[PBEsol] Au3BrI2 (Imm2): ΔH_f = 0.0 eV/atom
[HSE06] CdZn7Se8 (P3m1): ΔH_f = -0.8 eV/atom
[r2SCAN] In6PSb5 (Pmmm): ΔH_f = 0.2 eV/atom
[HSE06] RhCo4Ga5 (P4/mmm) (remark: doubtful: it includes the strain energy of another functional's geometry): ΔH_f = -0.3 eV/atom
[optB86b-vdW] Ta4AuC2As (P-6m2) (remark: doubtful: it includes the strain energy of another functional's geometry): ΔH_f = -0.5 eV/atom
[PBEsol] Y3Sc3Zn2N2 (R-3m): ΔH_f = -0.9 eV/atom
[r2SCAN] TiSn2 (Fddd): ΔH_f = -0.2 eV/atom
[r2SCAN+rVV10] CrBiS2 (C2/m) (remark: doubtful: it includes the strain energy of another functional's geometry): ΔH_f = -0.8 eV/atom
[revTPSS] Ba2ZrGeO6 (P4/mmm): ΔH_f = -2.8 eV/atom
[PET-MAD-S 1.6 (machine-learned potential)] Al3VC2P2 (P-3m1): ΔH_f = -0.2 eV/atom
[PET-MAD-S 1.6 (machine-learned potential)] AgAuGa2Te8 (P-1): ΔH_f = -0.1 eV/atom
[RPA@PBEsol] Co4Ga (I4/m), ferromagnetic order (remark: doubtful: it includes the strain energy of another functional's geometry): ΔH_f = -0.1 eV/atom
[SevenNet-0 (machine-learned potential)] In2Al3N3P2 (R3m) (remark: doubtful: it relaxed to a cell whose proportions differ from the given one's by over 8%): ΔH_f = -0.4 eV/atom
[SCAN] Al6AsP5 (Cm) (remark: doubtful: it includes the strain energy of another functional's geometry): ΔH_f = -0.7 eV/atom
[MS1] LiAgPb2Cl6 (R3) (remark: doubtful: it includes the strain energy of another functional's geometry): ΔH_f = -1.1 eV/atom
[PBEsol+D3(BJ)] C2N2O3 (Pnma) (remark: doubtful: it includes the strain energy of another functional's geometry): ΔH_f = 0.5 eV/atom
[SCAN+rVV10] IrRhZnGa (F-43m): ΔH_f = -0.5 eV/atom
[OFR2] Au2CuSnTe4 (I-42m): ΔH_f = -0.1 eV/atom
[LDA] V2W4C3N3 (P3m1) (remark: doubtful: it includes the strain energy of another functional's geometry): ΔH_f = -0.6 eV/atom
[LDA] TaRh (Cmmm) (remark: doubtful: it includes the strain energy of another functional's geometry): ΔH_f = -0.4 eV/atom
[HSE06] InAlN2 (P-3m1) (remark: doubtful: it includes the strain energy of another functional's geometry): ΔH_f = -0.4 eV/atom
[PBEsol] Sc2HfZr3Al6 (C2) (remark: doubtful: it relaxed to a cell whose proportions differ from the given one's by over 8%): ΔH_f = -0.4 eV/atom
[PBEsol] Li2MgY3S6 (C2/m): ΔH_f = -1.9 eV/atom
[SevenNet-l3i5 (machine-learned potential)] Hf4MoC2N3 (I4mm): ΔH_f = -1.3 eV/atom
[MS1] Cs5CoSO2 (P4/mmm): ΔH_f = -1.1 eV/atom
[r2SCAN+D3(BJ)] TaNbSe (I4mm): ΔH_f = -0.6 eV/atom
[LAK] NbWIr6 (P-6m2): ΔH_f = -0.5 eV/atom
[MACE-MPA-0 (machine-learned potential)] Al6TeO12 (R-3): ΔH_f = -2.7 eV/atom
[PBEsol] Li3UO4 (P2/c): ΔH_f = -2.5 eV/atom
[PET-MAD-S 1.6 (machine-learned potential)] MgHg5S6 (C222): ΔH_f = -0.5 eV/atom
[PBEsol] Nb3Mo2WC2N4 (Cm): ΔH_f = -0.6 eV/atom
[r2SCAN] Ni3Sb2 (Ibam): ΔH_f = -0.1 eV/atom